{"formula": "F monomer on bare InP(110)", "xc": "GGA-PBEsol", "remark": "the same calculation in r2SCAN+rVV10 missed its lab check on barriers", "Ea for hopping along the fast-diffusion direction [eV]": 0.245, "adatom migration barrier for hopping in the second most favourable direction [eV]": 0.672}
{"formula": "one Y adatom on O/TiN(111) (θ_O = 1 ML, O on the sites of the next N layer)", "xc": "RPBE", "remark": "the same calculation in r2SCAN+rVV10 missed its lab check on barriers; an idealized termination", "Ea for hopping along the fast-diffusion direction [eV]": 0.810}
{"formula": "lone silver adatom on the bare (-111) facet of monoclinic-phase ZrO2", "xc": "r2SCAN+rVV10", "remark": "this method missed its lab check on barriers", "Ea for hopping along the fast-diffusion direction [eV]": 0.319}
{"formula": "a single Ge adatom on monolayer 1T-SnS2", "xc": "GGA-PBEsol", "remark": "the same calculation in r2SCAN+rVV10 missed its lab check on barriers", "Ea for hopping along the fast-diffusion direction [eV]": 0.397}
{"formula": "isolated Ti(ads) on biaxially strained Rh(111) (ε = −3%, compressive)", "xc": "r2SCAN+rVV10", "remark": "not checked against measurements; the slab's magnetism may be an artefact", "Ea for hopping along the fast-diffusion direction [eV]": 0.270}
{"formula": "single Ga atom adsorbed on monolayer 1T-PtSe2", "xc": "r2SCAN+rVV10", "remark": "this method missed its lab check on barriers; may depend on the cell and k-mesh", "Ea for hopping along the fast-diffusion direction [eV]": 0.234}
{"formula": "a single Sb adatom on 4H-SiC(0001), with one H on each top Si atom", "xc": "GGA-PBEsol", "remark": "the same calculation in r2SCAN+rVV10 missed its lab check on barriers; it may desorb before it hops; it has partly or wholly broken a bond of the surface", "Ea for hopping along the fast-diffusion direction [eV]": 1.877}
{"formula": "a single Ti adatom on bare TaC(100)", "xc": "r2SCAN+rVV10", "remark": "this method missed its lab check on barriers; a lower route may have been missed; functionals disagree on its spin", "Ea for hopping along the fast-diffusion direction [eV]": 0.321}